Calculated properties

At the RPBE level, W$_7$NbC$_8$ (space group Fm-3m) (remark: doubtful: the cell and its end members may not have kept one structure) shows an energy of mixing from NbC and WC in the Fm-3m structure of -6.700 meV/atom.